1. Ca2SnS4 (Pbam), neutral S-on-Sn antisite, 28-atom cell: evGW0@r²SCAN computed width of the largest electronic gap close to E_F 2.151 eV, computed occupied-unoccupied gap 2.151 eV; vs measured: undoped Ca2SnS4 (orthorhombic): band gap = 2.32 eV
2. Al3GaIn3P7 (R3m): HSE06 computed width of the largest electronic gap close to E_F 1.845 eV, computed occupied-unoccupied gap 1.845 eV